At the AM05 level, K₃TaSeTe₃ (R3m) shows a direction-averaged hole mass m_h (harmonic mean) of 0.719 mₑ.
At the r²SCAN-L level, Ca3S2BrCl (Cm) (remark: doubtful) shows a direction-averaged hole mass m_h (harmonic mean) of 1.033 mₑ.